According to SCAN, the (110) surface of chalcopyrite AgGaS2 (I-42d) (4.1 Å film) has a valence band maximum below the vacuum level of 6.5 eV.